## IrZr2 (I4/mmm)
LDA results
formation energy: -0.64 eV/atom

## I3NaV (P63/mmc)
MACE-MPA-0 (machine-learned potential) results
remark: not the ground state
formation energy: -0.78 eV/atom

## Mo2Ti2V (R-3m)
BLYP results
density of states within about 0.2 eV of the Fermi level: 1.378 states/eV per atom

## Bi3CsMgZn3 (Pmm2)
PBEsol results
lowest optical phonon at the zone centre (negative if imaginary): -29.14 cm⁻¹